Calculated properties

* Sr4CaO5 [I4/m]: HSEsol net spin moment 0.0 μB per atom
* CaTi(BO₃)₂ [R-3, no. 148]: r2SCAN+rVV10 E_form -3.1 eV atom⁻¹
* YFe(BO₃)₂ [R32, no. 155]: r2SCAN+U ρ_calc 4.19 g/cc, energy relative to competing phases 26 meV atom⁻¹
* potassium tetrachloroborate (KBCl₄) [Pmn2₁, no. 31]: DFT (PBE) net spin moment 0.0 μB per atom
* KBiHfS₄ [Pmma, no. 51]: r2SCAN+rVV10 E_form -1.3 eV atom⁻¹
* Sr₄VO₅ [R-3m, no. 166]: r2SCAN+U+rVV10 maximum local magnetic moment 2.27 μB, spontaneous magnetization 0.00 T, energy of the lowest non-ferromagnetic order relative to the ferromagnetic state -178 meV per magnetic atom
* TiGeSi₄O₁₂ [I-4, no. 82]: r2SCAN meta-GGA atomic volume 20 Å³ per atom
* Ga₂SO₂(SO₄)₂F₂ [C2, no. 5]: r2SCAN+rVV10 net spin moment 0.0 μB per atom